ordered CsRb2Au3Sb0.5As1.5 (Pm, No. 6) by HSE (remark: doubtful: it includes the strain energy of another functional's geometry) → energy of mixing from CsRb2Au3Sb2 and CsRb2Au3As2 in the R-3m structure 1.491 meV/atom
CsRb2Au3SbAs (Cm, No. 8) by AM05 → energy of mixing from CsRb2Au3Sb2 and CsRb2Au3As2 in the R-3m structure 1.308 meV/atom